Computed values

Crystal	Space group	Case	Method	Remark	Result
gas-phase reaction SbH2(iBu) → SbH2 + iBu	-	-	PBE0-D3(BJ)	-	Sb-C distance to the leaving ligand in the reactant 2.173 Å; total Wiberg-Mayer bond order to the leaving ligand 0.95; relaxed force constant of the bond that breaks 194 N/m; Bader charge on the leaving ligand in the reactant -0.30 e; electronic dissociation energy to unrelaxed fragments 268 kJ/mol
iPr-dad adsorbed on Ni/Si-terminated NiSi(111)	-	iPr-dad: 1,4-diisopropyl-1,4-diazabutadiene	optB88-vdW//rev-vdW-DF2	the same calculation in rev-vdW-DF2 missed its lab check; the surface itself rearranges	adsorption energy (negative if bound) -3.49 eV; formation energy (against CH4(g), NH3(g) and H2(g)) 4.69 eV
aluminum adatom on the mixed aluminum–gold-terminated (10-1) face of AuAl in the P21/m structure	-	β = 92° unit cell, ideal cut with the energetically most stable termination	r²SCAN	this method missed its lab check on pure metals' adatoms; may depend on the cell's size; this ideal face wouldn't be stable in equilibrium	migration barrier (along [010]) 0.15 eV
a-Al2O3 with a surface OH coverage of 7.2 per nm²	-	reaction MoCl5 → MoCl4* + Cl* at a full inhibitor layer of benzotriazole (bound by benzotriazole + OH* → C6H4N3* + H2O; 3.6 per nm²), less one molecule per cell,, 1.11 nm² periodic slab, gas held at 10 Pa	transition-state theory on r²SCAN+rVV10	not checked against measurements; an unconfirmed saddle; one patch of a glass that a learned potential made; the slab has a lower form; with estimated vibrations	Arrhenius activation energy of the reaction from the adsorbed state (400 °C) 1.09 eV; log10 of the prefactor of the reaction from the adsorbed state in s⁻¹ (400 °C) 13.2; log10 of the rate constant of the reaction from the adsorbed state in s⁻¹ (400 °C) 5.0; log10 of the forward rate per site in s⁻¹, ignoring the reverse reaction (400 °C) 1.5
Si substituting for Cu at the coincidence interface of Al-terminated θ-CuAl2(001) with TiN(001)	-	Γ = 1/0.72 atoms/nm², 1:4 interface supercell, twisted by 0°, TiN lattice strained 0.3% and 0.3%	RPBE	the same calculation in r2SCAN missed its lab check; an idealized interface, with no sites tried inside the TiN	Rice-Wang change in the work of separation per solute atom (negative if embrittling) (solute on the CuAl2 fracture surface) -0.34 eV
polar orthorhombic (space group No. 29) HfO2 co-substituted with Al (6.25% of cation sites) and Y (6.25% of cation sites) plus compensating O-site vacancies (3.12% of O sites)	-	zero stress, single Hf28Al2Y2O62 SQS, homogeneous polarization switching via Pbcm, O ions crossing the cation planes	r²SCAN+rVV10	not checked against measurements; the polar phase is strongly distorted	switching barrier 164.1 meV per formula unit; energy of the reversed state relative to the start, with the dopants left in place 19.8 meV per formula unit; spontaneous polarization (half the charge switched along c) 84.8 μC/cm²
methylated amorphous SiO2 (a model of SiOCH), with 2.8 Si-CH3 and 1.4 OH per nm²	-	reaction O-H* + Si(nPr)(OMe)3 → O-Si(nPr)(OMe)2* + MeOH (Si(nPr)(OMe)3 = trimethoxy(propyl)silane), 1.45 nm² cell, gas at 10 Pa	transition-state theory on optB88-vdW//r²SCAN+rVV10	r2SCAN+rVV10 missed its lab check on sticking probabilities; one patch of a glass that a learned potential made; the saddle covers only part of the step; the slab may have a lower form	log10 of the net rate per site in s⁻¹, ignoring competing reactions (150 °C) -5.0; log10 of the net rate per site in s⁻¹, ignoring competing reactions (250 °C) -5.0; log10 of the net rate per site in s⁻¹, ignoring competing reactions (350 °C) -5.0; log10 of the net rate per site in s⁻¹, ignoring competing reactions (450 °C) -4.9
amorphous Ga-Zn-O with Ga:Zn = 2:1	-	O atom (bonded to 2 Ga and 2 Zn; to 2 Ga and 1 Zn without the defect; 3.64 Å from the defect) at an O vacancy holding one H (charge -1; as H on metal; the missing O was bonded to 2 Ga and 1 Zn; nearest metals Ga at 1.3 Å, Ga at 2.0 Å, Zn at 2.1 Å, Ga at 3.1 Å and Ga at 3.3 Å)	LAK on r²SCAN geometries	such values missed their lab check; a learned potential made the glass; metals trap two of the electrons, and in HSE06 such forms are almost never as stable as charge +1	quadrupole coupling C_Q of ¹⁷O 2.89 MHz
CH3C(C)C(C)CH3* → CH3C(C)C(C)CH2* + H* on Ru(0001)	-	-	harmonic transition-state theory on RPBE//rev-vdW-DF2	-	log10 of the forward rate constant in s⁻¹ (200 °C) 3.9; log10 of the forward rate constant in s⁻¹ (300 °C) 5.5; log10 of the forward rate constant in s⁻¹ (400 °C) 6.6; log10 of the backward rate constant in s⁻¹ (300 °C, per site at unit coverages) 6.2
β-Si3N4(0001) surface with 6.0 NH2 and 6.0 NH groups per nm²	-	reacted HBr (split into Br (with no bond to the surface) and H (on N)), adsorbed at an areal density of 0.67/nm²	r²SCAN on r²SCAN+rVV10 geometries	other products may be lower	shift of the vacuum level by the adsorbate (relative to the adsorbate-free surface) 1.27 eV
CHf2In MAX phase	P6_3/mmc, No. 194	DFT-r2SCAN optimised crystal structure	r²SCAN + Boltzmann transport with a constant relaxation time	this method missed its lab check on Hall coefficients for a constant mean free path; the mean Hall coefficient's sign depends on the scattering that is assumed; so anisotropic that a polycrystal's value can lie far from the mean	ordinary weak-field Hall coefficient at 295 K (negative if electron-like) (field along a) -4.88 ×10⁻¹⁰ m³/C; ordinary weak-field Hall coefficient at 295 K (negative if electron-like) (field along c) 1.80 ×10⁻¹⁰ m³/C; ordinary weak-field Hall coefficient at 295 K (negative if electron-like) (averaged over directions) -2.65 ×10⁻¹⁰ m³/C
otherwise H-covered Si(111)	-	reaction SiH3CH3(g) → SiH2CH3* + H* (dissociative adsorption) at two neighbouring top atoms (bare Si and bare Si), 1.15 nm² cell	r²SCAN+rVV10	not checked against measurements	adsorption energy before reaction (negative if bound) -0.27 eV; reaction energy (from the separated reactants to the product) -2.51 eV
SrTiO3 (perovskite, 4 f.u. cell, 1 Ba in place of Sr)	-	coherent (001) film in the Pm phase at 0% in-plane strain, pseudocubic axes chosen so that a ≤ b	LDA	the same calculation in r2SCAN+rVV10 missed its lab check; for one orientation of the dopants; the cell is polar, so this may be a frozen ferroelectric's response; its symmetry isn't settled; r2SCAN+rVV10 missed a lab check of how strain shifts anatase's soft mode; omits the quantum motion that keeps real SrTiO3 non-polar	soft-mode frequency along a 68 cm-1; soft-mode frequency along b 68 cm-1; soft-mode frequency along c 62 cm-1; soft-mode share of the ionic permittivity along a 0.57; soft-mode share of the ionic permittivity along b 0.57; soft-mode share of the ionic permittivity along c 0.90
short-circuited Ru(0001)/Pca2_1-Hf0.5Zr0.5O2(111)/Ru(0001) heterostructure	-	6 cation planes thick, ordered alloy, hcp Ru strained to fit the film, abrupt single-domain model, polarization counted from cubic fluorite, polarized from bottom to top, with one O vacancy in the outermost layer at the top interface, one per 45 Å², neutral cell, planes counted from the interface that the polarization points away from	r²SCAN+rVV10	not checked against measurements	mean cation Bader charge in cation plane 1 2.57 e; mean cation Bader charge in cation plane 2 2.67 e; mean cation Bader charge in cation plane 3 2.67 e; mean cation Bader charge in cation plane 4 2.67 e; mean cation Bader charge in cation plane 5 2.67 e; mean cation Bader charge in cation plane 6 2.43 e
polar orthorhombic ZrO2 with Si substituting for 6.25% of the cations	-	(001) film biaxially strained by -2%, one Zr30Si2O64 SQS, P reversal in 32 f.u., lowest path found, path unconstrained	PBEsol	not checked against measurements; the path passes a structure below both polar states	switching barrier 6.0 meV per formula unit
initially bare RuAl(110), after adsorbing 23.9 F per nm²	-	removal of one surface atom as AlF3(g), 1.00 nm² cell	rev-vdW-DF2//r²SCAN+rVV10	not checked against measurements; a rebuilt layer, which a real surface needn't reach; an upper bound; r2SCAN+rVV10's magnetism here may be an artefact	removal energy (at the easiest site found, with any ligands taken from the surface) 2.87 eV